First-principles data

formula; space group; case; functional; remark; result
hexagonal hafnium (Hf); No. 194; one boron atom captured by a single vacancy, equilibrated vacancies, P_B2H6 = P_H2 = 1 bar, provided no compound phase forms; r2SCAN+rVV10 on rescaled r2SCAN geometries; "not checked against measurements; a site further from the vacancy may bind it more"; "log10 of the solubility in B atoms per host atom (100 °C) -19.9; log10 of the solubility in B atoms per host atom (400 °C) -8.4; log10 of the solubility in B atoms per host atom (800 °C) -2.9"
tetragonal TiAlN2; No. 141; B_i center, B2H6 and H2 partial pressures of 1 bar each, compound formation neglected; RPBE on rescaled r2SCAN geometries; not checked against measurements; "log10 of the solubility in B atoms per host atom (100 °C) -63.2; log10 of the solubility in B atoms per host atom (400 °C) -32.7; log10 of the solubility in B atoms per host atom (800 °C) -18.6"
Ti2AlN; P63/mmc; interstitial B, under 1 bar each of B2H6 and H2, if no compound forms; r2SCAN; "not checked against measurements; beyond the dilute limit, so only a formal value"; "log10 of the solubility in B atoms per host atom (400 °C) -0.4; log10 of the solubility in B atoms per host atom (800 °C) 1.8"
Ni; Fm-3m; B trapped at a vacancy, ferromagnetic, vacancies in equilibrium, under 1 bar each of B2H6 and H2, if no compound forms; r2SCAN on rescaled RPBE geometries; "not checked against measurements; this functional tends to overestimate metals' moments"; log10 of the solubility in B atoms per host atom (100 °C) -4.9
orthorhombic dinickel silicide (Ni2Si); No. 62; B_i center, B2H6 and H2 partial pressures of 1 bar each, compound formation neglected; PBEsol on rescaled r2SCAN geometries; not checked against measurements; "log10 of the solubility in B atoms per host atom (100 °C) -21.2; log10 of the solubility in B atoms per host atom (400 °C) -9.6; log10 of the solubility in B atoms per host atom (800 °C) -4.0"